According to DFT (PBEsol), orthorhombic NdNi₄Cu (Cmmm) (remark: doubtful: the run may have ended in a false, metastable or unconverged electronic or spin state) has a net magnetic moment of 0.41 μB/atom. At the DFT (PBEsol) level, Mg2Zn2S3Te (Pmmm) shows a volume of 18.5 Å³/atom. According to PET-OMAD-S (machine-learned potential), triclinic Y₃In₃Se₂S₄ (P1) has a volume of 25.6 Å³/atom. According to r2SCAN meta-GGA, trigonal Sr₃As₂ (strontium arsenide) (P-3m1) (remark: doubtful: it relaxed to a cell whose proportions differ from the given one's by over 8%) has a calculated smallest direct gap of 1.563 eV.